Calculated properties

With r²SCAN+rVV10, we obtain for the reaction O-[C4H12NSi]* + MoCl5 → O-MoCl4* + [C4H12NSi]Cl at a full inhibitor layer of bis(dimethylamino)dimethylsilane (bound by SiMe2(NMe2)2 + H* → SiC4H12N* + C2H7N; 1.7 per nm²), less one molecule per cell, on a-HfO₂ (6.7 OH/nm²) (in-plane cell area 1.19 nm²) (remark: one patch of a glass that a learned potential made) a q_Bader of the reacting O atom at the transition state of -1.22 e, a q_Bader of the reacting Si atom at the transition state of 2.99 e and a q_Bader of the reacting Mo atom at the transition state of 2.22 e.

With r²SCAN+rVV10, we obtain for tris(tert-butoxy)(hydroxy)silane adsorbed on a full inhibitor layer of butanethiol (bound by BuSH → C4H9S* + ½ H2; 6.1 per nm²) on Cu(111) (clean surface) (in-plane cell area 1.48 nm²) (remark: not checked against measurements) a non-dissociative adsorption energy (negative if bound) of -0.57 eV.

With transition-state theory on rev-vdW-DF2//r²SCAN+rVV10, we obtain for the reaction HfCp(NMe2)3 → C11H22HfN3* + H* (by C-H scission; HfCp(NMe2)3 = (cyclopentadienyl)tris(dimethylamido)hafnium) at a full inhibitor layer of (dimethylamino)dimethyl(octyl)silane (bound by SiMe2(nOct)(NMe2) → SiC12H28N* + ½ H2; 1.9 per nm²), less one molecule per cell, on Ru(0001) (clean surface) (1.57 nm² surface unit cell, gas-phase pressure of 10 Pa) (remark: not checked against measurements; the reference layer relaxed to a lower form; with estimated vibrations) an activation energy for reaction out of the adsorbed state from the Arrhenius equation at 250 °C of 0.89 eV, a log10 of the rate constant from the adsorbed state in s⁻¹ at 250 °C of -0.2, a log10 kr (reverse reaction, kr in s⁻¹) at 250 °C of 6.7 and a log10 of the reaction probability at 250 °C of -8.5.

Calculations on the reaction [C9H17N2]* + Ru(tmm)(CO)3 → [C9H17N2]Ru(tmm)(CO)2* + CO (Ru(tmm)(CO)3 = tricarbonyl(trimethylenemethane)ruthenium) at a full inhibitor layer of 1,3-diisopropylimidazol-2-ylidene (bound by IiPr + H* → C9H17N2*; 0.7 per nm²) on methyl-functionalized amorphous SiO₂ (model of SiOCH) with 2.8 Si-CH₃/nm² and 1.4 OH/nm² (1.45 nm² surface unit cell, gas-phase pressure of 10 Pa) with transition-state theory on r²SCAN+rVV10 (remark: not checked against measurements; a higher saddle may lie on the way; an upper limit; from a constrained structure, not a true saddle; one patch of a glass that a learned potential made; the slab may have a lower form; with estimated vibrations) yield an activation energy for reaction out of the adsorbed state from the Arrhenius equation at 250 °C of 2.51 eV, a log10 of the frequency factor for reaction of the adsorbed molecule in s⁻¹ at 250 °C of 13.1, a log10 of the rate constant from the adsorbed state in s⁻¹ at 250 °C of -11.1 and a log10 of the reaction probability at 250 °C of -24.4.

With transition-state theory on r²SCAN+rVV10, we obtain for the reaction [C2H3O2]* + HfCl4 → Cl* + [C2H3O2]HfCl3* at a full inhibitor layer of acetic acid (bound by AcOH → C2H3O2* + ½ H2; 5.2 per nm²) on bare cubic TaN(100), distorted (1.54 nm² cell, gas at 10 Pa) (remark: not checked against measurements; in the adsorbed product the ligand only bridges to the surface; its electronic state is in doubt; the ideal slab's distortion is peculiar to this cell; the product can fall back, so it assumes a further step that takes 1 s; with estimated vibrations) a log10(net TOF / s⁻¹) at 150 °C, without competing reactions of -8.1, a log10(net TOF / s⁻¹) at 250 °C, without competing reactions of -6.8 and a log10(net TOF / s⁻¹) at 350 °C, without competing reactions of -6.7.

With transition-state theory on r²SCAN+rVV10, we obtain for the reaction O-H* + Hf(NMe2)4 → O-Hf(NMe2)3* + HNMe2 (Hf(NMe2)4 = tetrakis(dimethylamido)hafnium) at a full inhibitor layer of 3-hexyne (bound by hexyne + H* → C6H11*; 2.8 per nm²), less one molecule per cell, on native oxide of Co metal (wurtzite CoO(0001) model, 5.7 bridging OH groups per nm²) (1.40 nm² surface unit cell, gas-phase pressure of 10 Pa) (remark: not checked against measurements; from a constrained structure, not a true saddle; the separated products may be too high; the top may be a constrained point on the way into the layer; with estimated vibrations) a log10(net TOF / s⁻¹) at 150 °C, without competing reactions of 0.5, a log10(net TOF / s⁻¹) at 250 °C, without competing reactions of -0.2 and a log10(net TOF / s⁻¹) at 350 °C, without competing reactions of -0.7.

Calculations on H2 adsorbed on amorphous Al2O3 with 7.2 OH per nm², carrying the product of O-H* + Ru(EtCp)(dmpd) → O-Ru(EtCp)* + Hdmpd (1.11 nm² cell) with r²SCAN+rVV10 (remark: a bond of the adsorbed molecule is much longer than in the gas; one patch of a glass that a learned potential made; the slab has a lower form) yield a Δμ per cell on adsorption (positive for positive end outward) of 0.22 e Å, a ΔZPE for adsorption of 0.17 eV and a harmonic-limit adsorption entropy at 250 °C, 1 bar of -128 J/(mol K).

Calculations on the reaction O-H* + HfCl4 → O-HfCl3* + HCl at a full inhibitor layer of pyridine (bound by pyridine → C5H4N* + H*; 2.0 per nm²), less one molecule per cell, on amorphous MoO3 with 4.1 OH per nm² (a model of molybdenum's native oxide) (1.46 nm² cell) with optB88-vdW//r²SCAN+rVV10 (remark: not checked against measurements; one patch of a glass that a learned potential made) yield a reaction energy between isolated reactants and isolated products of -0.98 eV.